Calculated properties

TPSS predicts that NaBaTiBiO6 (space group F-43m) (remark: doubtful) has a hole effective mass (harmonic mean over directions) of 1.289 m_e.

DFT-PBE predicts that LaBiAl2O6 (space group R32) has a hole effective mass (harmonic mean over directions) of 1.837 m_e.

DFT-PBE predicts that SnHfO2S (space group P4/mmm) (at 2 GPa) has a hole effective mass (harmonic mean over directions) of 0.137 m_e.

DFT (r2SCAN) gives BaPbTi2O6 (space group Pmm2) (+3% biaxial strain in the (100) plane, other dimensions held) (remark: doubtful: it relaxed to a cell whose proportions differ from the given one's by over 8%) a hole effective mass (harmonic mean over directions) of 1.203 m_e, an energy relative to the unstrained structure of 15.10 meV/atom and a mean in-plane stress σ∥ (positive = tensile) of 5.993 GPa.